DFT results

hexagonal La2O3 (P-3m1), Ti on La's site, charge -1, atom: O with 3 La at 2.26 to 2.36 Å, 3.3 Å from the defect by PBEsol ΔSCF on r2SCAN geometries (remark: such values missed their lab check; the ground state's spin is unsure) => ΔE_B(O 1s) relative to the same site in the perfect lattice -0.56 eV, O 1s BE shift referenced to the mean over O sites in the pristine host -0.44 eV